Crystal; Space group; Method; Te-site bond length averaged over the 4 nearest neighbours [Å]
Mg2CdCaTe4; #8; r2SCAN; 2.881
ordered Cd0.125Hg0.25Zn0.625Te; #6; LDA; 2.674